Simulation summary

1. BiSiTe3 [R-3], As on Te's site, in the growth that favours it most: r2SCAN+rVV10 with HSE06 band edges formation energy with Fermi level in mid gap 0.27 eV
2. AlN [#136], Si dopant on a N site, Δμ at the growth limit of lowest defect ΔHf: r2SCAN with HSE06 band edges (remark: further charges may be stable) formation energy with Fermi level in mid gap 5.89 eV
3. AgCu2PS4 [#31], As dopant on a S site, 4b position, fractional coordinates 0.22, 0.66, 0.63, optimal growth conditions for forming the defect: r2SCAN with HSE06 band edges (remark: further charges may be stable) formation energy with Fermi level in mid gap 0.85 eV
4. CuAlTeSe [#9], F dopant on a Se site, Δμ at the growth limit of lowest defect ΔHf: r2SCAN with HSE06 band edges (remark: further charges may be stable) formation energy with Fermi level in mid gap 2.47 eV
5. CdP2 [Pna21], C on P's site, site 4a at 0.01 0.73 0.15, in the growth that favours it most: r2SCAN with HSE06 band edges formation energy with Fermi level in mid gap 2.14 eV
6. ScInS3 [#36], S antisite on the In site, Δμ at the growth limit of lowest defect ΔHf: r2SCAN+rVV10 with HSE06 band edges formation energy with Fermi level in mid gap 1.22 eV
7. Mg5CdO6 [C2/m], Cd vacancy, in the growth that favours it most: r2SCAN with HSE06 band edges (remark: further charges may be stable) formation energy with Fermi level in mid gap 0.51 eV
8. WO(P2O7) [C2/m], N on O's site, site 4i at 0.37 0 0.19, in the growth that favours it most: r2SCAN+rVV10 with HSE06 band edges formation energy with Fermi level in mid gap 2.63 eV